First-principles data

Compound & Symmetry & Case & Method & Remark & Result \\
\hline
Zr2RuSi2 & Immm, No. 71 & +1% [001] uniaxial strain, lateral dimensions fixed & PET-OMat-S (machine-learned potential) & without LO-TO splitting & highest optical phonon frequency at Γ 419 cm^-1 \\
TiNbWN3 & P-6 & - & r2SCAN meta-GGA & - & N(E) within ~0.2 eV of EF 0.056 states/eV per atom \\